[PBEsol] Pd9Nb2Y (space group I4/mmm), zinc atom occupying a palladium lattice site (Zn_Pd) (site 1 of 4), substitution level 1/18: DOS near EF (about ±0.4 eV) = 0.451 states/eV per atom
[r²SCAN+SOC] IrMo3Ta4 (space group Pmmm), hafnium atom occupying a tantalum lattice site (Hf_Ta) (next to 4 Ir and 4 Mo), 25% Hf doping (remark: doubtful: the average over energy may be far from the value at the Fermi level itself, and can even change the other way): DOS near EF (about ±0.4 eV) = 0.586 states/eV per atom
[MS-PBEl] Ta2Si (space group I4/mcm), Pb substituting for Ta, 1 in 16: DOS near EF (about ±0.4 eV) = 0.568 states/eV per atom
[r²SCAN+D3(BJ)] TaYN2 (space group Pnma), titanium atom occupying an yttrium lattice site (Ti_Y), substitution level 1/8: DOS near EF (about ±0.4 eV) = 0.223 states/eV per atom
[PBEsol] Al5BN3As3 (space group P3m1), neutral Al vacancy (site 5 of 5), 48-atom cell: DOS near EF (about ±0.4 eV) = 0.101 states/eV per atom
[r²SCAN+D3(BJ)-ATM] Ru8SeCl19Br4 (space group Amm2): DOS near EF (about ±0.4 eV) = 0.669 states/eV per atom
[HSE12s] Zn2Ru2YC (space group P4/mmm), neutral hydrogen interstitial defect (H_i), calculated in a cell of 24 atoms: DOS near EF (about ±0.4 eV) = 0.327 states/eV per atom
[LDA+SOC] Co2MnGe (space group Fm-3m), arsenic atom occupying a manganese lattice site (As_Mn), 25% As doping: DOS near EF (about ±0.4 eV) = 0.674 states/eV per atom, net μ_spin per cell = 17.85 μB, maximum spin magnetic moment on a single atom = 3.086 μB, largest magnitude of the atomic orbital moment μL = 0.035 μB
[LDA] CoSe2 (space group Fd-3m): DOS near EF (about ±0.4 eV) = 0.722 states/eV per atom
[PBEsol] Co6BGe2 (space group P-62m), neutral Co-on-Ge antisite, 27-atom cell: DOS near EF (about ±0.4 eV) = 1.166 states/eV per atom, electron spin polarization in an energy window around EF = -49.06 %, net μ_spin per cell = 18.83 μB, maximum spin magnetic moment on a single atom = 1.508 μB
[PBEsol] Y2La4Sb3P (space group Amm2): DOS near EF (about ±0.4 eV) = 0.845 states/eV per atom, enthalpy of mixing ΔH_mix from the P4/mbm end members La2YSb2 and La2YP2 = 18.83 meV per atom
[OFR2] Al5NiSc3 (space group P31m): DOS near EF (about ±0.4 eV) = 0.368 states/eV per atom
[PBEsol] CuPd2Mg (space group P4/mmm), neutral copper-on-palladium antisite (Cu_Pd), calculated in a cell of 32 atoms: DOS near EF (about ±0.4 eV) = 0.289 states/eV per atom
[LDA] Zr4GaGe7 (space group C2): DOS near EF (about ±0.4 eV) = 0.244 states/eV per atom
[MS-B86bl] Al8CoTi3 (space group P2/m), neutral cobalt-on-titanium antisite (Co_Ti) (next to 10 Al and 2 Co), calculated in a cell of 24 atoms: DOS near EF (about ±0.4 eV) = 0.505 states/eV per atom
[AM05] ZnLa2Ca (space group P4/mmm), neutral lanthanum self-interstitial (La_i), calculated in a cell of 32 atoms: DOS near EF (about ±0.4 eV) = 1.219 states/eV per atom
[LDA (VWN)] Hf7ZrN8 (space group P-1), neutral Hf vacancy (site 4 of 4), 32-atom cell: DOS near EF (about ±0.4 eV) = 0.254 states/eV per atom
[HSE06] Ga4In7Sr3 (space group P-1), cadmium atom occupying an indium lattice site (Cd_In) (5-fold site), substitution level 1/14: DOS near EF (about ±0.4 eV) = 0.314 states/eV per atom
[r²SCAN] NiCo2Mo (space group I4/mmm): DOS near EF (about ±0.4 eV) = 1.100 states/eV per atom
[BLYP] SrMgAl3 (space group I-4m2): DOS near EF (about ±0.4 eV) = 0.307 states/eV per atom
[optB86b-vdW] Rh5Mo4W (space group P4/mmm): DOS near EF (about ±0.4 eV) = 0.657 states/eV per atom
[PBEsol] Pt2YSi (space group Pnma), aluminum atom occupying a silicon lattice site (Al_Si), substitution level 1/8: DOS near EF (about ±0.4 eV) = 0.374 states/eV per atom
[r²SCAN] Pt3Fe (space group P4/mmm), tin atom occupying a platinum lattice site (Sn_Pt) (site 2 of 2), substitution level 1/24: DOS near EF (about ±0.4 eV) = 0.660 states/eV per atom, electron spin polarization in an energy window around EF = 3.05 %, net μ_spin per cell = 0.359 μB, maximum spin magnetic moment on a single atom = 3.636 μB
[HSE06] AlGa3Ni3Pd (space group R3), neutral nickel-on-aluminum antisite (Ni_Al), calculated in a cell of 32 atoms: DOS near EF (about ±0.4 eV) = 0.347 states/eV per atom
[mBEEF] AuPd2La5 (space group I4/mcm), neutral palladium-on-gold antisite (Pd_Au), calculated in a cell of 32 atoms: DOS near EF (about ±0.4 eV) = 1.063 states/eV per atom
[EV93] Ga3NiCa3 (space group P-1): DOS near EF (about ±0.4 eV) = 0.647 states/eV per atom
[PBEsol] Pd6CuBi (space group P4/mmm), neutral Cu-on-Pd antisite (next to 2 Bi, 2 Cu and 8 Pd), 32-atom cell: DOS near EF (about ±0.4 eV) = 0.836 states/eV per atom
[LDA] Ga6IrRuBa2 (space group Fm-3m), nickel atom occupying a ruthenium lattice site (Ni_Ru), substitution level 1/4: DOS near EF (about ±0.4 eV) = 0.396 states/eV per atom
[LDA] PdCo8 (space group I4/mmm): DOS near EF (about ±0.4 eV) = 1.227 states/eV per atom, electron spin polarization in an energy window around EF = -48.92 %, maximum spin magnetic moment on a single atom = 1.640 μB
[r²SCAN] TaMo3Se7Te (space group P3m1), neutral Se vacancy (site 2 of 7), 36-atom cell: DOS near EF (about ±0.4 eV) = 0.163 states/eV per atom
[PBEsol] V2HfSr3O9 (space group P-3m1), iron atom occupying a vanadium lattice site (Fe_V), substitution level 1/4: DOS near EF (about ±0.4 eV) = 0.205 states/eV per atom, electron spin polarization in an energy window around EF = 1.24 %, net μ_spin per cell = 5.956 μB, maximum spin magnetic moment on a single atom = 3.669 μB
[PBEsol] SnRh5YP2 (space group P4/mmm), neutral nitrogen interstitial defect (N_i), calculated in a cell of 36 atoms: DOS near EF (about ±0.4 eV) = 0.418 states/eV per atom